DFT results

## SrSc$_2$O$_4$ (strontium scandate) [No. 40]
r2SCAN results
volume per atom: 17.1 Å3/atom

## Mo$_2$W$_3$Nb$_3$ [No. 35]
MACE-MPA-0 (machine-learned potential) results
bulk modulus K: 277 GPa

## Ti3GeO [Pm-3m]
r2SCAN results
remark: doubtful
total magnetic moment per atom: 0.61 μ_B/atom

## ordered SbGaS$_{0.5}$Te$_{2.5}$ [No. 8]
r2SCAN results
average distance from the Sb site to its 4 nearest neighbors: 2.943 Å

## Co$_9$WTa$_2$ [No. 160], +1.5% biaxial strain in the (10-10) plane
r2SCAN results
c lattice constant: 18.78 Å
D$_{calc}$: 12.68 g/cm³
average nearest-neighbour interatomic distance: 2.463 Å
shortest Ta nearest-neighbour distance: 2.532 Å
maximum distance from Ta to its first-shell neighbors: 2.624 Å
lattice strain perpendicular to the (10$\bar{1}$0) planes: -1.054 %

## CoAgCs$_2$Cl$_6$ [No. 164]
r2SCAN results
E$_f$: -1.41 eV per atom

## SrNi2P2 [I4/mmm], +2.4% biaxial strain in the (110) plane
HSE06 results
N(E) within ~0.2 eV of E$_F$: 0.436 states/eV per atom
energy difference ΔE with respect to the unstrained lattice: 6.007 meV per atom
avg. in-plane stress (+ = tension): 2.355 GPa

## SnHgAg$_2$S$_3$Se [No. 6]
r2SCAN results
E − E(Cm ordering): 79.76 meV per atom

## CsCl$_3$ [No. 166]
vdW-DF-cx results
remark: doubtful: it relaxed to a cell whose proportions differ from the given one's by over 8%
volume per atom: 46.4 Å3/atom

## Bi$_2$PbLa [No. 123]
r2SCAN results
volume per atom: 31.2 Å3/atom

## ordered Ga$_{0.8}$Al$_{0.2}$As$_{0.4}$Sb$_{0.6}$ [No. 44]
PET-OMAD-S (machine-learned potential) results
lowest zone-centre optic mode frequency (negative when imaginary): 49.25 cm^-1

## C$_2$N$_2$S$_3$ [No. 62]
DD-RSH-CAM results
calculated E$_g$: 4.97 eV